Calculated properties

According to DFT (r2SCAN), a Ga atom (neighbours O at 1.85, 1.87, 1.91 and 1.94 Å; nearest metal Ga at 2.66 Å; 2.3 Å from the defect) at an O vacancy holding one H (charge 0; as H on metal; the missing O was bonded to 2 Ga and 2 Zn; nearest metals Zn at 1.8 Å, Ga at 1.9 Å, Zn at 2.2 Å, Ga at 2.3 Å and Ga at 3.2 Å) in amorphous Ga-Zn oxide (Ga:Zn = 5:1) (remark: not checked against measurements; a learned potential made the glass; this method's Ga and In couplings were 30 to 70% too small in two measured radicals; the isotropic part lacks core polarization; this form is never the stable one in HSE06) has an isotropic ⁶⁹Ga hyperfine coupling of 411 MHz, a principal ⁶⁹Ga hyperfine value (smallest in size) of 365 MHz, a principal ⁶⁹Ga hyperfine value (middle in size) of 373 MHz and a principal ⁶⁹Ga hyperfine value (largest in size) of 495 MHz. At the RPBE//rev-vdW-DF2 level, Cl adlayer on the Cu(111) surface (surface cell area 0.9 nm²) (remark: at best metastable in rev-vdW-DF2; lies above a mixture of thinner and denser layers in rev-vdW-DF2) shows a mean formation energy per adsorbate (11.1 per nm², against Cl2(g)) of -0.64 eV. At the r2SCAN+rVV10 level, the etch step (*Si)2GeH2 + H(g) → (*Si)GeH3 + *Si• (H• breaking the Ge-Si back bond, from the Ge side; once the site has reacted with 1 H2) on H-terminated Si₀.₅Ge₀.₅(100)-(2×1) surface with one H per dimer atom (initial first coordination shell of one Ge: H at 1.53, 1.54 Å and Si at 2.39, 2.40 Å, in-plane cell area 1.22 nm²) (remark: not checked against measurements; one random arrangement of the alloy) shows a reaction energy (from the separated reactants to the product) of -0.95 eV. At the DFT (r2SCAN) level, R3m InGaZnO₄ with 25% of the In atoms replaced by Sn (3.1×10²¹ cm⁻³) (crystal with separate Ga and Zn layers, neutral dopants in a periodic supercell, undoped r2SCAN lattice parameters, without SOC) (remark: not checked against measurements; the Fermi level is uncertain) shows a Fermi level above the conduction band edge of 1.986 eV. According to ωB97M-V//PBE0-D3(BJ), gaseous Mn(thd)2 (thd: 2,2,6,6-tetramethyl-3,5-heptanedionato) has a ground-state spin multiplicity of 6. According to DFT-PBEsol, a fully strained (unrelaxed in-plane) epitaxial Ta layer on Al(111) (remark: the same calculation in r2SCAN+rVV10 missed its lab check on wetting) has an energy per atom to add monolayer 1 from the unstrained bulk metal (negative if it wets) of 0.82 eV, an energy per atom to add monolayer 2 from the unstrained bulk metal of 0.00 eV, an energy per atom to add monolayer 3 from the unstrained bulk metal of 0.17 eV, a change in surface energy from the first monolayer, against the bulk metal of 1.88 J/m², a binding energy per atom of the first monolayer against free atoms (positive if bound) of 8.12 eV and an energy per atom to bury the first monolayer under the substrate's top layer of -0.98 eV. At the B3LYP-D4/C-PCM level, the third intermediate in the aqueous cleavage of the Si-N bond of Si(NH2)F2-NH2 (a cluster model of silicon nitride) by F⁻ (3 further explicit waters, etchant at 1 mol/L, associative path; at this point: adduct) shows a Si-N distance (bond to the leaving group) of 1.984 Å, a Si-O distance (new bond) of 1.654 Å and an angle between the new bond and the bond to the leaving group of 91 degrees. According to ωB97M-V//r2SCAN+rVV10, (tert-butyl)phosphine adsorbed on Si(100)-(2×1), with one H on each dimer atom (1.18 nm² cell) (remark: not checked against measurements) has a molecular adsorption energy (negative if bound) of -0.44 eV. According to a collision-limit estimate on ωB97M-V//PBE0-D3(BJ), the gas-phase reaction TaO(OMe)3 → TaO(OMe)2 + OMe (remark: not checked against measurements) has a log10 of an upper bound on the high-pressure rate constant in s⁻¹ (200 °C) of -32.3, a log10 of an upper bound on the high-pressure rate constant in s⁻¹ (300 °C) of -23.2 and a log10 of an upper bound on the high-pressure rate constant in s⁻¹ (400 °C) of -16.9. At the DFT (r2SCAN) level, a pair of substitutional manganese atoms on the Al sublattice of aluminum (Al) (#225) (supercell with 108 lattice sites) shows a Mn-Mn distance (in the most stable configuration found) of 4.87 Å. According to PBEsol ΔSCF on r2SCAN geometries, the C_O defect in m-hafnium oxide (charge +4, on the O site with 3 Hf at 2.04 to 2.14 Å, atom: O with 1 C at 1.31 Å and 3 Hf at 2.22 to 2.59 Å, 1.3 Å from the defect) (remark: such values missed their lab check) has a core-level O 1s binding-energy shift (relative to the same site in the perfect crystal) of 3.87 eV and a core-level O 1s binding-energy shift (relative to the mean over O's sites in the perfect crystal) of 3.63 eV. At the r2SCAN+rVV10//rev-vdW-DF2 level, the reaction Ru(EtCp)2* → Ru(EtCp)* + (EtCp)* on Ru(0001) precovered with 1.3 (EtCp) per nm² (surface cell area 1.59 nm²) (remark: the same calculation in rev-vdW-DF2 missed its lab check on clean surfaces' barriers; the clean surface's value is doubtful; DFT didn't follow the whole path) shows an energy of the transition state less that on the clean surface, both relative to the gas of 0.24 eV. According to ωB97M-V//PBE0-D3(BJ), the gas-phase reaction Ag(NMe2) → Ag + NMe2 (remark: not checked against measurements) has a bond dissociation enthalpy at 298 K of 116.8 kJ/mol, a Gibbs energy of reaction at 298 K and 1 bar of 78 kJ/mol, a Gibbs energy of reaction at 500 K and 1 bar of 52 kJ/mol and a Gibbs energy of reaction at 700 K and 1 bar of 27 kJ/mol. At the r2SCAN + one-dimensional multiphonon theory with HSE06 coupling level, the K_Ga defect in alpha-gallium nitride (spin magnetic moments of 1 and 0 μB in charge states -1 and -2, respectively) (remark: such values missed their lab check badly, and real capture can be far faster) shows a direct multiphonon capture cross-section at 300 K (electron capture at charge -1) of 1.4e-19 cm². At the LAK on r2SCAN geometries level, an O atom (bonded to 1 In and 3 Zn; 3.19 Å from the defect) at an O vacancy (charge +2; the missing O was bonded to 3 In; nearest metals In at 2.1 Å, In at 2.3 Å, In at 2.9 Å, Zn at 2.9 Å and Zn at 3.1 Å) in In-Zn-O in the amorphous phase (In:Zn at. ratio 1:5) (remark: such values missed their lab check; a learned potential made the glass; includes a lasting rearrangement of the glass) shows a quadrupole coupling C_Q of ¹⁷O of 0.87 MHz. According to transition-state theory on optB88-vdW//r2SCAN+rVV10, the reaction HfCp(NMe2)3 → C11H22HfN3* + H* (by C-H scission; HfCp(NMe2)3 = (cyclopentadienyl)tris(dimethylamido)hafnium) at a full inhibitor layer of N,N-dimethylaniline (bound by PhNMe2 → C8H10N* + ½ H2; 2.0 per nm²), less one molecule per cell, on bare W(110) (1.48 nm² cell, gas at 10 Pa) (remark: not checked against measurements; with estimated vibrations) has a Arrhenius activation energy of the reaction from the adsorbed state (250 °C) of 0.44 eV, a log10 of the rate constant of the reaction from the adsorbed state in s⁻¹ (250 °C) of 8.9, a log10 of the reverse rate constant in s⁻¹ (250 °C) of 1.7 and a log10 of the reaction probability per collision (250 °C) of 0.0. At the ωB97X-D3(BJ) level, gaseous Ru(N(CH3)2)Cl3 shows a dipole moment of 6.71 D. According to r2SCAN with HSE06 band edges, Mo on La's site in hexagonal La2O3 (P-3m1) (remark: a charge may not be stable) has a lowest stable charge of -3 e. At the rev-vdW-DF2 level, cyclo[C(CH₂CH₃)(SiH)CHCHCHCH]* -> cyclo[C(CH₂CH₃)(Si)CHCHCHCH]* + H* on Si-terminated CoSi₂(111) (remark: not checked against measurements) shows a reaction energy (each species adsorbed separately) of -0.20 eV. According to r2SCAN-D4//PBE0-D3(BJ), the gas-phase reaction Bi(OEt)3 → Bi(OH)(OEt)2 + C2H4 (remark: not checked against measurements) has an activation enthalpy at 298 K (one step) of 231.5 kJ/mol. According to rev-vdW-DF2//r2SCAN+rVV10, the reaction RuCpEt(CO)2 → RuC9H10O2* (in which the surface's Si-N bond parts; RuCpEt(CO)2 = dicarbonyl(cyclopentadienyl)(ethyl)ruthenium) at a full inhibitor layer of acetic acid (bound by AcOH + NH2* → C2H3O2* + NH3; 4.3 per nm²) on amorphous Si₃N₄ film surface with NH₂ and NH site densities of 4.3 and 4.3 nm⁻², respectively (1.16 nm² supercell) (remark: not checked against measurements; its edge-sharing tetrahedra may be unusually reactive; one patch of a glass that a learned potential made; the slab has a lower form) has a transition-state energy (relative to the separated reactants) of 1.00 eV, an activation barrier (from the adsorbed state) of 1.72 eV, a shift of the transition-state energy by the inhibitor (inhibited less uninhibited surface, each at its best site) of 0.61 eV and a reaction energy (from the separated reactants to the adsorbed products) of -0.27 eV. According to r2SCAN+rVV10, the etch step (*O)3Si(OH) + H2O(g) → (*O)2Si(OH)2 + *OH (H2O breaking the Si-O back bond) on noncrystalline SiO₂ with a mixed termination of Me3SiO (2.1 per nm²) and OH (2.1 per nm²) (initial d(Si-O) = 1.60, 1.61, 1.62, 1.65 Å at the reacting Si, 1.65 Å bond broken, cell area 1.45 nm²) (remark: one patch of a glass that a learned potential made; one site of one small amorphous model) has a Si-O distance at the transition state (a bond that the reaction forms) of 1.71 Å, a O-H distance at the transition state (a bond that the reaction forms) of 1.95 Å, a O-H distance at the transition state (a bond that the reaction breaks) of 1.00 Å, a Si-O distance at the transition state (a bond that the reaction breaks) of 2.64 Å and a lower bound on the transition state's imaginary frequency of 291 cm-1. At the HSE06 ΔSCF level, a Si atom (bonded to 1 O at 1.65 Å and 3 Si at 2.34 to 2.38 Å; 5.0 Å from the defect's centre; 2.3 Å into the Si from the interface) at interstitial H (charge 0; spin moment 1 μB; 0.4 Å into the Si from the interface) in a stack of Si₄O₅N₂ on (001)-oriented Si (remark: atoms' shifts narrowly missed their lab check; one small model of the interface; the mean of any spin-split line; the frozen core made Si's shifts 12% too large in test molecules) shows a core-level Si 2p binding-energy shift (relative to the mean line inside the Si without the defect) of 0.53 eV. According to TASK on r2SCAN geometries, InGaZnO4 (R3m) with Be on 11.1% of the Zn sites (1.4×10²¹ cm⁻³) (crystal with Ga and Zn in separate layers, periodic array of neutral dopants, at the undoped r2SCAN lattice, no spin-orbit coupling) (remark: not checked against measurements) has a band velocity relative to the undoped band's (corrected for the array's band folding, conduction band, at the level that one electron per dopant would reach) of 0.98, a spectral weight kept by the unfolded band (conduction band, at the level that one electron per dopant would reach) of 98 %, a share of the band on Be (conduction band, at the level that one electron per dopant would reach) of 0.3 % and a share of the band on the replaced atom before doping (conduction band, at the level that one electron per dopant would reach) of 0.8 %. At the DFT (r2SCAN) level, an O atom (bonded to 3 Ga; 3.74 Å from the defect) at interstitial H (charge -1; as H on metal; nearest metals Ga at 1.6 Å, Zn at 2.1 Å, Ga at 2.7 Å, Ga at 3.1 Å and Ga at 3.2 Å) in amorphous In-Ga-Zn oxide (In:Ga:Zn = 1:2:1) (remark: such values missed their lab check; a learned potential made the glass; usually not the lowest form at this charge; includes a lasting rearrangement of the glass) shows a quadrupole coupling C_Q of ¹⁷O of 5.61 MHz and a field-gradient asymmetry η of 0.17. At the DFT-PBEsol level, polar orthorhombic (Pca21) HfO₂ with Ce on 3.12% of the cation sites (zero external stress, random alloy modelled by one Hf₃₁CeO₆₄ SQS) (remark: not checked against measurements) shows a Hill bulk modulus of 219 GPa and a Hill shear modulus of 111 GPa. According to r2SCAN+rVV10//rev-vdW-DF2, atomic O adlayer on Al/Sc-terminated Al₃Sc(111) (surface cell area 1.16 nm²) (remark: not checked against measurements; lies above a mixture of thinner and denser layers in rev-vdW-DF2) has a mean formation energy per adsorbate (3.4 per nm², against O2(g)) of -4.82 eV, a mean formation energy per adsorbate (6.9 per nm², against O2(g)) of -4.86 eV and a mean formation energy per adsorbate (10.3 per nm², against O2(g)) of -4.94 eV. At the RPBE ΔSCF on r2SCAN+rVV10 geometries level, a Si atom (in Br3Si; bonded to 3 Br, and to Ni of the surface) of reacted SiBr4 (split into Br3Si (on Al and Ni) and Br (on Al and Ni)) on bare NiAl(110) surface (1.08 nm⁻² coverage) (remark: its lab check passed, but had no case like this; other products may be lower) shows a core-level Si 2p3/2 binding energy (from the Fermi level, calibrated to one measured line) of 101.26 eV. At the rev-vdW-DF2 level, SiH₂F₂(ads) on the mixed Mo–Si termination of tetragonal MoSi₂(110) shows a shortest bond from adsorbate Si to surface Si of 2.47 Å, a shortest bond from adsorbate Si to surface Mo of 2.81 Å, a shortest bond from adsorbate H to surface Mo of 1.82 Å, a F-Si bond length within the adsorbate of 1.62 Å and a Si-H bond length within the adsorbate of 1.83 Å. At the transition-state theory on rev-vdW-DF2//r2SCAN+rVV10 level, the reaction O-H* + HfCp2Me2 → O-Hf(C5H5)2Me* + CH4 (HfCp2Me2 = bis(cyclopentadienyl)dimethylhafnium) on hydroxylated monoclinic ZrO2(-111), with 4.5 bridging OH per nm² (1.33 nm² cell, gas at 10 Pa) (remark: this method missed its lab check on sticking probabilities; includes a rearrangement of the surface) shows a log10 of the net rate per site in s⁻¹, ignoring competing reactions (150 °C) of 3.0, a log10 of the net rate per site in s⁻¹, ignoring competing reactions (250 °C) of 2.0, a log10 of the net rate per site in s⁻¹, ignoring competing reactions (350 °C) of 1.3 and a log10 of the net rate per site in s⁻¹, ignoring competing reactions (450 °C) of 0.9. According to LAK on r2SCAN geometries, an O atom (bonded to 2 In and 1 Ga; 2.77 Å from the defect) at an O vacancy holding one H (charge +1; as H on metal; the missing O was bonded to 2 In and 1 Ga; nearest metals Ga at 1.8 Å, In at 2.0 Å, In at 2.4 Å, Zn at 3.2 Å and Zn at 3.3 Å) in a-InGaZnO₄ model prepared by cooling at 3 K/ps (remark: such values missed their lab check; a learned potential made the glass) has a quadrupole coupling C_Q of ¹⁷O of 3.94 MHz. According to transition-state theory on rev-vdW-DF2//r2SCAN+rVV10, the reaction O-H* + MoO2(acac)2 → O-MoO2(acac)* + Hacac (MoO2(acac)2 = bis(acetylacetonato)dioxomolybdenum) on amorphous MoO₃ with an OH density of 4.1 nm⁻², as a model of native Mo oxide (1.46 nm² supercell, gas pressure 10 Pa) (remark: this method missed its lab check on sticking probabilities; from a constrained structure, not a true saddle; one patch of a glass that a learned potential made; with estimated vibrations) has a Arrhenius activation energy of the reaction from the adsorbed state (250 °C) of 1.63 eV, a log10 of the rate constant of the reaction from the adsorbed state in s⁻¹ (250 °C) of -4.6, a log10 of the reverse rate constant in s⁻¹ (250 °C) of 1.3 and a log10 of the reaction probability per collision (250 °C) of -9.6.